With DFT (r2SCAN), we obtain for CsPmCr2O8 (#164) an ab-plane effective electron mass of 1.5 m_0 and an electron effective mass along c of 4.6 m_0.
Calculations on AgBi2RhO6 (#146) with DFT (r2SCAN) yield an energy offset between the first and second valence bands of 0.33 eV.
With DFT (r2SCAN), we obtain for La3Pd3Zn (#63) a mean Bader atomic volume of lanthanum of 23.8 Å^3, a mean Bader atomic volume of palladium of 25.3 Å^3 and a mean Bader atomic volume of zinc of 19.5 Å^3.
Calculations on Sr4OI6 (#186) with r2SCAN+rVV10 yield an ab-plane effective electron mass of 0.84 m_0 and an electron effective mass along c of 1.1 m_0.
Calculations on Mn2NiGe (#123) with DFT (r2SCAN) yield a minimum Mn–Ge interatomic distance of 2.63 Å and a minimum Mn–Ni interatomic distance of 2.63 Å.
With r2SCAN+rVV10, we obtain for Bi2SbAs (R-3m) a number of 6s electrons per bismuth atom in filled states of 1.9, a centre of gravity of the occupied Bi 6s states with respect to the Fermi energy of -10.87 eV, a number of 6p electrons per bismuth atom in filled states of 2.7, a centre of gravity of the occupied Bi 6p states with respect to the Fermi energy of -3.38 eV, a number of 5s electrons per antimony atom in filled states of 1.7 and a centre of gravity of the occupied Sb 5s states with respect to the Fermi energy of -8.94 eV.
With hybrid DFT (HSE06), we obtain for Cs2LiPuAt6 (#225) a theoretical bandgap of 2.42 eV.
Calculations on Sr2Pd3SnGe4 (#115) with DFT (r2SCAN) yield a ρλ product along the least favorable axis of 35.9 ×10⁻¹⁶ Ω m².
Calculations on Rb5IBr4 (#71) with r2SCAN+rVV10 shifted to the HSE06 gap yield a direct absorption edge (α = 1 μm⁻¹) of 5.16 eV, a theoretical E_onset − Eg of 0.15 eV, a direct absorption edge (α = 10 μm⁻¹) of 6.08 eV, a direct-transition absorption coefficient α(589 nm) of 0.00 per μm and an ideal solar cell efficiency for a 0.5 μm thick absorber with direct absorption only of 0.0 %.
Calculations on MnCuAuZn (#216) with DFT (r2SCAN) yield a reflectance at a wavelength of 450 nm of 34 %, a reflectance at a wavelength of 550 nm of 69 %, a reflectance at a wavelength of 633 nm of 82 % and a reflectance at a wavelength of 650 nm of 83 %.
With r2SCAN+U shifted to the HSE06 gap, we obtain for SrCoOsO6 (#149) a refractive index in the long-wavelength limit of 2.50, an electronic dielectric constant of 6.25, a refractive index at a wavelength of 589 nm of 2.94, a long-wavelength birefringence of 0.309, a refractive-index anisotropy at 589 nm of 0.088 and a direct absorption edge (α = 1 μm⁻¹) of 1.76 eV.
Calculations on YMnNiC2 (I-4m2) with DFT (r2SCAN) yield a DOS at the Fermi level of 0.43 per eV per atom.